When an Ag interstitial defect in YAl3N4 (space group Cm) is calculated with DFT-r2SCAN, the effective volume of one added silver atom is 25.2 Å3 and the net cell magnetic moment change ΔM for one added Ag atom is 1 μB.

When interstitial Ag in CdZnTe2 (space group I-42d) is calculated with r²SCAN+rVV10, the effective volume of one added silver atom is 20.5 Å3 and the net cell magnetic moment change ΔM for one added Ag atom is 0.00 μB.

When an Ag interstitial defect in Mg2As2O7·2H2O (space group P21/c) is calculated with DFT-r2SCAN, the effective volume of one added silver atom is 11.2 Å3 and the net cell magnetic moment change ΔM for one added Ag atom is 0.00 μB.

We ran r²SCAN+rVV10 on an Ag interstitial defect in Mg2Sn2As3P (space group C2) and found that its effective volume of one added silver atom is 22.4 Å3 and its net cell magnetic moment change ΔM for one added Ag atom is 0.00 μB.

We ran r²SCAN+rVV10 on an Ag interstitial defect in ordered Mg0.8Cd0.2Te (space group P3m1) and found that its effective volume of one added silver atom is 9.5 Å3 and its net cell magnetic moment change ΔM for one added Ag atom is 0.00 μB.

We ran DFT-r2SCAN on an Ag interstitial defect in Sc4C3 (space group I-43d) and found that its effective volume of one added silver atom is 29.9 Å3 and its net cell magnetic moment change ΔM for one added Ag atom is 1 μB.